Calculated properties

Compound & Symmetry & Case & Functional & Remark & Surface energy [J/m2] \\
\hline
α-CdP₂ & - & (010) slab, 5.5 Å slab & GGA-PBE & - & 0.6 \\
CuTaZr & I4mm, no. 107 & (100) slab, 5.8 Å slab & GGA-PBEsol & - & 2.3 \\
NiSi₄Ti & R3̄m, no. 166 & (112̄0) slab, 5.5 Å slab & GGA-PBEsol & - & 1.7 \\
LiNa₂Ni₃O₆ & P1̄, no. 2 & (001) slab, 12.4 Å slab & GGA-PBEsol & - & 0.5 \\
Heusler Co₂FeGe & - & (110) slab, 8.1 Å slab & GGA-PBE & - & 1.6 \\
CoNiPt & P3m1, no. 156 & (112̄0) slab, 3.9 Å slab & CHGNet 0.3.0 (machine-learned potential) & - & 1.6 \\
BiISe & Pnma, no. 62 & (010) slab, 8.4 Å slab & GGA-PBE & - & 0.2 \\
CoGeNiSi & Pmc2₁, no. 26 & (010) slab, 5.8 Å slab & MACE-MPA-0 (machine-learned potential) & - & 2.0 \\
MgCd3 & Pm-3m & (111) surface, 10.3 Å film & GGA-PBE & - & 0.4 \\
MnP-type GePd & Pnma, no. 62 & (010) slab, 5.3 Å slab & r²SCAN & - & 1.2 \\
CuInNa₂P₂ & P4̄m2, no. 115 & (001) slab, 7.1 Å slab & LDA & doubtful: it includes the strain energy of another functional's geometry & 0.4 \\
wurtzite-derived N₂SiZn & - & (100) slab, 10.5 Å slab & PET-OMat-S (machine-learned potential) & - & 1.8 \\
C49 HfSi₂ & - & (110) slab, 14.3 Å slab & PET-OMAD-S (machine-learned potential) & - & 2.0 \\
B₂Ga₂InP₅ & I4̄m2, no. 119 & (100) slab, 3.6 Å slab & LAK & doubtful: it includes the strain energy of another functional's geometry & 0.5 \\
CdI2-type PdTe₂ & - & (101̄0) slab, 10.5 Å slab & GGA-PBEsol & - & 0.5 \\
rutile VO2 & P42/mnm & (001) surface, 6.8 Å film & PET-OMat-S (machine-learned potential) & - & 1.5 \\
Mg₂Si & Fm3̄m, no. 225 & (110) slab, 4.5 Å slab & r2SCAN+D3(BJ) & doubtful: it includes the strain energy of another functional's geometry & 1.0 \\
B2NP & R3m & (11-20) surface, 5.8 Å film & SevenNet-0 (machine-learned potential) & - & -0.1 \\
ordered GaP₀.₄As₀.₆ & R3m, no. 160 & (112̄0) slab, 3.9 Å slab & GGA-PBE & doubtful: it includes the strain energy of another functional's geometry & 0.5 \\
layered LiMoO2 & R-3m & (11-20) surface, 5.5 Å film & LDA & doubtful: it includes the strain energy of another functional's geometry & 1.9 \\
O₄SiTi & Cmmm, no. 65 & (100) slab, 6.3 Å slab & PBEsol+U & doubtful: it includes the strain energy of another functional's geometry & 0.7 \\
PbCl2-type S₂Th & - & (001) slab, 4.3 Å slab & LDA & doubtful: it includes the strain energy of another functional's geometry & 0.5 \\
Mg₃P₂ & P3̄m1, no. 164 & (112̄0) slab, 6.2 Å slab & GGA-PBEsol & - & 1.0 \\
ordered Mg₀.₇₅Zn₀.₂₅O & P4/mmm, no. 123 & (110) slab, 4.2 Å slab & rigid-ion Morse (force field) & - & 1.1 \\
LaBi2 & Cmce & (110) surface, 4.6 Å film & GGA-PBEsol & - & 0.5 \\
rock-salt AgCl & - & (001) slab, 16.6 Å slab & MACE-MPA-0 (machine-learned potential) & - & 0.1 \\
tetragonal O₃SrTi & I4/mcm, no. 140 & (100) slab, 11.1 Å slab & r2SCAN+D3(BJ)-ATM & - & 1.4 \\
Al₄Sr & I4/mmm, no. 139 & (100) slab, 11.0 Å slab & GGA-PBEsol & - & 0.9 \\
PTa & P6̄m2, no. 187 & (112̄0) slab, 8.2 Å slab & PET-OMAD-S (machine-learned potential) & - & 2.6 \\
CoNiSi₆Ti & I4mm, no. 107 & (100) slab, 3.6 Å slab & SevenNet-0 (machine-learned potential) & - & 1.2 \\
RhCo2 & P-3m1 & (10-10) surface, 4.5 Å film & GGA-PBE & - & 2.2 \\
CGeSi & Imm2, no. 44 & (010) slab, 6.8 Å slab & GGA-PBEsol & - & 1.5 \\